DFT results

When orthorhombic perovskite neodymium gallium oxide (under biaxial strain of +1% in the (001) plane) is calculated with DFT-PBEsol, the longest distance from Nd to its first shell of neighbours is 2.695 Å and the strain normal to the (001) plane is -0.940 %.